| Crystal | Case | Method | Remark | Quadrupole coupling C_Q of ¹⁷O [MHz] |
|---|---|---|---|---|
| non-crystalline InGaZnO4 formed by cooling at 3 kelvin per picosecond | O atom (bonded to 1 Ga and 2 Zn; to 1 Ga and 3 Zn without the defect; 2.63 Å from the defect) at an O vacancy holding one H (charge -1; as H on metal; the missing O was bonded to 2 Ga and 2 Zn; nearest metals Zn at 1.3 Å, Zn at 1.6 Å, Ga at 2.3 Å, In at 2.8 Å and Ga at 3.2 Å) | LAK on r²SCAN geometries | such values missed their lab check; a learned potential made the glass; it may ionize in a larger cell; metals trap two of the electrons, and in HSE06 such forms are almost never as stable as charge +1 | -2.94 |